Calculations on a V$_{2}$S$_{3}$(10-1) slab (No. 11) with r2SCAN (remark: on (10−1), C next to V, H to S) yield a dissociation barrier of adsorbed CH$_{4}$ (r2SCAN) of 2.14 eV, a r2SCAN CH$_{4}$(g) dissociative chemisorption barrier of 2.06 eV, a dissociative chemisorption energy of CH$_{4}$ with fragments on neighbouring sites at the r²SCAN level of 1.56 eV and a r2SCAN transition-state energy for CH$_{4}$ dissociation of 2.06 eV.

With r²SCAN+rVV10, we obtain for Zn$_{2}$SnSiN$_{4}$ (No. 31) a formation energy of -0.6 eV atom⁻¹.

With r²SCAN+U, we obtain for NaNiAsO4 (R-3) a formation energy of -1.6 eV atom⁻¹.

Calculations on CdBe3Se4 (Pna21) with r²SCAN+rVV10 yield a ρ of 4.88 g/cm^3, an energy above the lowest-energy combination of other phases of 29 meV per atom and an E$_{coh}$ of 3.83 eV atom⁻¹.

With r2SCAN, we obtain for SrZrB$_{2}$S$_{6}$ (No. 148) a ρ of 2.88 g/cm^3, an energy above the lowest-energy combination of other phases of 97 meV per atom and an E$_{coh}$ of 4.97 eV atom⁻¹.

With r2SCAN, we obtain for Cu$_{3}$Fe$_{3}$Ga$_{2}$Te$_{8}$ (No. 81) a cell volume per atom of 27 Å^3/atom.

With HSE06+D3, we obtain for Ge$_{2}$As$_{2}$S$_{6}$ClF (No. 143) a cell volume per atom of 24 Å^3/atom.

Calculations on the V$_{\mathrm{Co}}^{0}$ defect in Sc$_{3}$CoPt$_{2}$ (No. 65) with r2SCAN yield a M$_{tot}$(with vacancy) − M$_{tot}$(pristine) of -2.44 μ_B.

Calculations on RbK₃Sc₃₆Zr₁₆O₈ (P-6m2) with r2SCAN (remark: the magnetic order is undecided) yield a maximum on-site magnetic moment of 0.50 μ_B, a magnetisation μ$_{0M}$ of 0.10 T, a magnitude of the spin polarisation P at the Fermi energy of 16 % and an energy advantage of parallel spin alignment over the best alternative arrangement of 0.0 meV per magnetic atom.

Calculations on CaTaN2 (P63/mmc) with r2SCAN yield an incompressibility of 218 GPa.

With r2SCAN, we obtain for ordered In$_{1.5}$Ga$_{0.5}$O$_{3}$ (No. 8) a cell volume per atom of 13 Å^3/atom.

Calculations on Mg$_{13}$Ni$_{4}$VO$_{18}$ (No. 129) with r²SCAN+U (remark: the magnetic order is undecided) yield a magnetic moment per atom of 0.0 μB per atom.

Calculations on Lu$_{8}$Hf$_{3}$Se$_{18}$ (No. 5) (element: Se) with r²SCAN+D4 yield a surface V_Se formation energy of 4.19 eV.

With r2SCAN, we obtain for La$_{2}$Zr$_{4}$Ti$_{2}$N$_{9}$ (No. 12) a formation energy of -1.7 eV atom⁻¹.

Calculations on BaLaSiN3 (Cmce) with r²SCAN+rVV10 yield a magnetic moment per atom of 0.0 μB per atom.

Calculations on a neutral Ta vacancy in TaRu7 (P-6m2) with r2SCAN yield a M$_{tot}$(with vacancy) − M$_{tot}$(pristine) of 0.00 μ_B.

Calculations on Ca3(BO3)P (P63/mmc) with r2SCAN yield a ρ of 2.66 g/cm^3, an energy above the lowest-energy combination of other phases of -13 meV per atom and an E$_{coh}$ of 5.65 eV atom⁻¹.

Calculations on Ga$_{2}$Mo$_{3}$O$_{12}$ (No. 167) with r²SCAN+U yield a magnetic moment per atom of 0.0 μB per atom.

With r2SCAN, we obtain for the (10-11) surface of IrPd8Au3Sb12 (P-31m) a surface energy γ of 0.7 J/m^2.

Calculations on a tetragonal CsAuI$_{3}$ perovskite(310) slab with r²SCAN+rVV10 yield a surface energy γ of 0.3 J/m^2.

Calculations on a neutral W vacancy in Y6WO12 (R-3) (W-rich) with r2SCAN yield a defect formation energy of 16.0 eV.

Calculations on In(OH)$_{2}$F (No. 4) with HSE06+D3 yield a computed band gap of 4.5 eV.

Calculations on a Ni$_{5}$Ge(110) slab (No. 67) with r2SCAN (remark: on (110), next to Ni) yield a dissociation barrier of adsorbed H$_{2}$O (r2SCAN) of 0.91 eV, a r2SCAN H$_{2}$O(g) dissociative chemisorption barrier of 0.43 eV, a dissociative chemisorption energy of H$_{2}$O with fragments on neighbouring sites at the r²SCAN level of -1.02 eV and a r2SCAN transition-state energy for H$_{2}$O dissociation of 0.43 eV.

Calculations on Hf6NiPd (Pm-3) with r2SCAN yield a shear modulus of 21 GPa and a Young's modulus (Y) of 60 GPa.

With r2SCAN, we obtain for Bi2CuO4 (P42/mbc) a formation energy of -1.1 eV atom⁻¹.

Calculations on an In$_{2}$TeO$_{5}$(013) slab (No. 62) with r2SCAN yield a VBM depth below vacuum of 6.3 eV.

Calculations on a TiPd$_{4}$Zn$_{3}$(100) slab (No. 4) with r2SCAN yield a surface energy γ of 1.4 J/m^2.

Calculations on LiCuF$_{6}$ (No. 148) with r²SCAN+rVV10 yield a magnetic moment per atom of 0.0 μB per atom.

With r²SCAN+rVV10, we obtain for CsZnAlF6 (Imma) a magnetic moment per atom of 0.0 μB per atom.

Calculations on Hf$_{5}$BN$_{3}$ (No. 156) with PBEsol yield a magnetic moment per atom of 0.0 μB per atom.

With r²SCAN+rVV10, we obtain for a GaTi$_{4}$Ge$_{2}$SbO$_{16}$(001) slab (No. 51) an E$_{vac}$ − E$_{VBM}$ (semilocal DFT) of 7.88 eV and an electron affinity at the semilocal level of 7.50 eV.

With r2SCAN, we obtain for a LiNiSn(0001) slab (No. 194) (no spin) a work function of 3.4 eV.